Calculated properties

Ta<sub>5</sub>Pt [C2/m, #12] was studied in MACE-MPA-0 (machine-learned potential), where its lowest optical phonon at the zone centre (negative if imaginary) equals 80.58 cm⁻¹.
NbWMo<sub>2</sub>C<sub>2</sub>(0 0 1) [P2<sub>1</sub>, #4] (12.1 Å thin film) was studied in DFT-HSE06, where its density of states within about 0.2 eV of the Fermi level equals 0.479 states/eV per atom.